Within HSE06, Co2 Fe1 N1 Pd1 (P4/mmm) (+1.12% shear, axes [110] and [001]) is found to have a calculated energy gap of 0.0 eV. Mg1 Se7 Y4 (Cm) (+3% [010] uniaxial strain) was studied in mBEEF, where its calculated energy gap equals 1.3 eV. Au1 Cu4 In1 Sn2 (Pmm2) was studied in r2SCAN+SOC, where its N(E) within ~0.4 eV of E_F equals 0.398 states/eV per atom. SnGe3Te4 (R3m) was studied in r2SCAN (remark: doubtful), where its calculated energy gap equals 0.2 eV. Pb1 S2 Se4 Sn5 (C2/m) was studied in HSE06 (remark: doubtful: it includes the strain energy of another functional's geometry), where its ΔE_mix vs. Immm Pb3SSe2 and Immm Sn3SSe2 equals 5.064 meV per atom. Within r2SCAN, monoclinic NiP2 (remark: without LO-TO splitting) is found to have a highest optical phonon frequency at Γ of 470 cm⁻¹. Within r2SCAN, Au2 Pd1 Sn1 (I-4m2) is found to have a V/N of 18 A^3/atom. Mo1 S8 Sn1 Ti1 V1 (P2/m) was studied in r2SCAN+D3(BJ), where its V/N equals 20 A^3/atom. Au2SbAsS4 (P1) was studied in r2SCAN, where its directionally averaged hole effective mass (harmonic mean) equals 0.522 mₑ, its Hill shear modulus equals 10.00 GPa, its VRH Young's modulus equals 25.99 GPa, its maximum phonon frequency at Γ (simulation cell) equals 412.5 cm⁻¹, its ν_H equals 0.300 and its longitudinal acoustic velocity (polycrystalline average) equals 2.487 km s⁻¹. Within r2SCAN+rVV10, Ni2AgAl3 (P4/mmm) is found to have an E_form of -0.5 eV/atom. Within r2SCAN, Au4 P2 Sr1 (R-3m) (remark: without LO-TO splitting) is found to have a highest optical phonon frequency at Γ of 239 cm⁻¹. Within PBEsol, Ir2 Pd1 Zr1 (P4/mmm) is found to have a θ_D from the mean sound velocity of 398.9 K. Al2 Cu1 Li1 Se4 (I-4) was studied in HSE06, where its lowest zone-center optical phonon frequency (negative if imaginary) equals 69.44 cm⁻¹. Within HSE06, SrGaInS4 (P4/nbm) is found to have a lowest zone-center optical phonon frequency (negative if imaginary) of 46.41 cm⁻¹. Within LDA, Au1 Zr1 (Cmcm) (at the lattice parameters of ZrRh) is found to have a calculated energy gap of 0.0 eV. Within SG4, Pt2 Ta1 (Cmcm) is found to have a N(E) within ~0.2 eV of E_F of 0.449 states/eV per atom.